Calculated properties

Compound & System & Method & Remark & Core-level C 1s binding-energy shift (relative to C bonded to H, O and C in gaseous benzaldehyde) [eV] \\
\hline
amorphous SiO2 with a surface OH density of 4.1 nm⁻² & C atom (in a molecule with no bond to the surface; bonded to H, O and C) of intact adsorbed benzaldehyde, areal coverage of 0.69 per square nanometer & PBEsol ΔSCF on r2SCAN+rVV10 geometries & not checked against measurements; one small patch, and a learned potential made the glass; the surface is metastable, as it has a lower form; at best metastable, as a reacted form is lower & 0.12 \\